Simulation summary

| formula | symmetry | case | theory | remark | result |
|---|---|---|---|---|---|
| BaAg2SnS4 | I222, orthorhombic | +0.5% biaxial strain in the (001) plane | WC | - | mh* (harmonic average over directions) 0.435 m_0 |
| In2AlP2As | P3m1, trigonal | - | PBE | - | mh* (harmonic average over directions) 0.157 m_0; modulus of rigidity (Hill average) 33.14 GPa; VRH-averaged elastic modulus E 84.25 GPa; C11 110.5 GPa; C12 38.99 GPa |
| karrooite (MgTi2O5) | Cmcm | - | r2SCAN | - | mh* (harmonic average over directions) 1.077 m_0 |
| La2ScAlO6 | I4/m | +1.6% biaxial strain in the (001) plane, other dimensions held | PBE | doubtful | mh* (harmonic average over directions) 1.121 m_0 |
| Ga3AlB2N6 | Amm2, orthorhombic | - | rev-vdW-DF2 | doubtful | mh* (harmonic average over directions) 0.598 m_0 |
| Ba4Zn2AsPBi2 | Cm, monoclinic | - | PBE | doubtful | mh* (harmonic average over directions) 0.277 m_0 |
| HfS2 | - | sheet, +2.25% biaxial strain in its plane | PBEsol | - | mh* (harmonic average over directions) 0.248 m_0; strain-induced change in total energy 9.856 meV per atom; mean in-plane stress (σxx + σyy)/2 (negative in compression) 2.032 N/m |
| Cd3Hg3Be5ZnS12 | P31m, trigonal | -1.5% biaxial strain in the (0001) plane | GLLB-SC | - | mh* (harmonic average over directions) 0.528 m_0 |